bare (100) face of TiN, reaction [C6H5N]H* + NiCp2 → [C6H5N]Ni(C5H5)* + CpH (NiCp2 = bis(cyclopentadienyl)nickel) at a full inhibitor layer of aniline (bound by aniline → C6H6N* + ½ H2; 4.5 per nm²), less one molecule per cell,, 1.78 nm² cell, gas at 10 Pa by transition-state theory on rev-vdW-DF2//r²SCAN+rVV10 (remark: not checked against measurements; a spectator ligand has slipped on or left its metal; with estimated vibrations) -> log₁₀ of the net reaction rate per surface site (s⁻¹) at 150 °C, side reactions ignored -29.3, log₁₀ of the net reaction rate per surface site (s⁻¹) at 250 °C, side reactions ignored -23.7, log₁₀ of the net reaction rate per surface site (s⁻¹) at 350 °C, side reactions ignored -19.8
amorphous SiO<sub>2</sub> with 4.1 OH per 100 Å² of surface, reaction OH* + Si(OH)(OtBu)3 → C12H27O4Si* + H2O (Si(OH)(OtBu)3 = tris(tert-butoxy)(hydroxy)silane) at a full inhibitor layer of (dimethylamino)trimethylsilane (bound by SiMe3(NMe2) + H* → SiC3H9* + C2H7N; 2.8 per nm²), 1.45 nm² cell, gas at 10 Pa by transition-state theory on HSE06-D3(BJ)//r²SCAN+rVV10 (remark: not checked against measurements; one patch of a glass that a learned potential made; the slab has a lower form; with estimated vibrations) -> activation energy of the reaction from the adsorbed state, from the local Arrhenius slope at 250 °C 2.89 eV, common logarithm of the forward reaction rate coefficient (per second, from the adsorbed state) at 250 °C -15.3, base-10 logarithm of the reactive sticking coefficient, 250 °C -28.3
amorphous WO<sub>3</sub> surface bearing 4.1 OH groups per square nanometer, a model of the native oxide on W metal, reaction C5H13O3Si* + H2 → C5H14O3Si + H* at a full inhibitor layer of trimethoxy(propyl)silane (bound by Si(nPr)(OMe)3 + H* → SiC5H13O2* + CH4O; 2.0 per nm²), 1.46 nm² cell, gas at 10 Pa by transition-state theory on r²SCAN+rVV10 (remark: this method missed its lab check on layers' densities and losses; one patch of a glass that a learned potential made; the adsorbed and transition states count from slightly different forms of the surface; the reference surface relaxed to a lower form) -> log₁₀ of the net reaction rate per surface site (s⁻¹) at 150 °C, side reactions ignored -22.4, log₁₀ of the net reaction rate per surface site (s⁻¹) at 250 °C, side reactions ignored -17.6, log₁₀ of the net reaction rate per surface site (s⁻¹) at 350 °C, side reactions ignored -14.4, log₁₀ of the net reaction rate per surface site (s⁻¹) at 450 °C, side reactions ignored -12.1
bare (0001) face of ruthenium, bis(cyclopentadienyl)nickel adsorbed on a full inhibitor layer of (dimethylamino)trimethylsilane (bound by SiMe3(NMe2) → SiC5H14N* + ½ H2; 1.9 per nm²), less one molecule per cell,, 1.57 nm² cell, gas at 10 Pa by transition-state theory on r²SCAN+rVV10 (remark: not checked against measurements; with estimated vibrations) -> log10 of the equilibrium fractional coverage by the intact molecule at 250 °C, ignoring reactions 0.0
amorphous HfO<sub>2</sub> with 6.7 OH per 100 Å² of surface, GaCl3 adsorbed on a full inhibitor layer of aniline (bound by aniline + OH* → C6H6N* + H2O; 4.2 per nm²), less one molecule per cell,, 1.19 nm² cell by transition-state theory on HSE06-D3(BJ)//r²SCAN+rVV10 (remark: not checked against measurements; one patch of a glass that a learned potential made; with estimated vibrations) -> Arrhenius activation energy for molecular desorption (250 °C) 1.22 eV, 150 °C rate constant for desorption as the intact molecule, as log10(k/s⁻¹) 3.3, 250 °C rate constant for desorption as the intact molecule, as log10(k/s⁻¹) 6.1, 350 °C rate constant for desorption as the intact molecule, as log10(k/s⁻¹) 8.0
bare (111) face of copper, reaction Hf(NMe2)4 → C8H23HfN4* + H* (by C-H scission; Hf(NMe2)4 = tetrakis(dimethylamido)hafnium) at a full inhibitor layer of butanoic acid (bound by nPrCOOH → C4H7O2* + ½ H2; 6.1 per nm²), less one molecule per cell,, 1.48 nm² cell by optB88-vdW//r²SCAN+rVV10 (remark: not checked against measurements; a product has no bond to the surface, and might desorb; the inhibitors move aside, over an unknown barrier) -> ΔE<sub>rxn</sub> (separated reactants → adsorbed products) 0.56 eV
bare W(110), reaction [C4H9S]* + HfCp(NMe2)3 → NMe2* + [C4H9S]Hf(C5H5)(NMe2)2 (HfCp(NMe2)3 = (cyclopentadienyl)tris(dimethylamido)hafnium) at a full inhibitor layer of butanethiol (bound by BuSH → C4H9S* + ½ H2; 6.1 per nm²), less one molecule per cell,, 1.48 nm² cell, gas at 10 Pa by transition-state theory on rev-vdW-DF2//r²SCAN+rVV10 (remark: not checked against measurements; from a constrained structure, not a true saddle; the reference layer relaxed to a lower form; with estimated vibrations) -> common logarithm of the forward reaction rate coefficient (per second, from the adsorbed state) at 250 °C -68.0
H-terminated Si<sub>0.5</sub>Ge<sub>0.5</sub>(100)-(2×1) (one H per dimer atom), B2H6 adsorbed, 1.22 nm² cell by transition-state theory on HSE06-D3(BJ)//r²SCAN+rVV10 (remark: not checked against measurements; one random arrangement of the alloy) -> 150 °C rate constant for desorption as the intact molecule, as log10(k/s⁻¹) 12.3, 250 °C rate constant for desorption as the intact molecule, as log10(k/s⁻¹) 12.7, 350 °C rate constant for desorption as the intact molecule, as log10(k/s⁻¹) 12.9, 450 °C rate constant for desorption as the intact molecule, as log10(k/s⁻¹) 13.1
Cl/Si(100)-(2×1) at one Cl per dimer atom, reaction Ru(PhEt)(Et-chd) → Ru(PhEt)* + Et-chd (Ru(PhEt)(Et-chd) = (1-ethyl-1,4-cyclohexadiene)(ethylbenzene)ruthenium), 1.18 nm² cell, gas at 10 Pa by transition-state theory on HSE06-D3(BJ)//r²SCAN+rVV10 (remark: r2SCAN+rVV10 missed its lab check on sticking probabilities; a lower path may exist; a spin crossing wasn't calculated; an electron probably moves on adsorption; crowded by its periodic images; its electronic state is in doubt) -> activation energy of the reaction from the adsorbed state, from the local Arrhenius slope at 250 °C 1.70 eV, common logarithm of the forward reaction rate coefficient (per second, from the adsorbed state) at 250 °C -2.5
amorphous Al<sub>2</sub>O<sub>3</sub> with 7.2 OH per 100 Å² of surface, reaction butanal → butanal* (bound by its C and its O, with one of the surface's OH pulled off it and onto the C in the product's settled form), 1.11 nm² cell by HSE06-D3(BJ)//r²SCAN+rVV10 (remark: not checked against measurements; one patch of a glass that a learned potential made; the slab has a lower form) -> energy change from isolated reactants to adsorbed products, surface annealed -1.03 eV